First-principles data

* alpha-Al2O3 (space group R-3c), (0001) slab, 6.5 Å film: MACE-MPA-0 (machine-learned potential) surface formation energy 1.45 J m⁻² [measured: Al2O3 (R-3c): mean surface energy 1 J/m² (from equilibrium with liquid nickel, sessile drop)]
* c-Si, (110) slab, 3.8 Å film, hydrogen-capped: DFT (LDA) E_surf with the bulk solid and H2 molecules as reference states 0.103 J m⁻²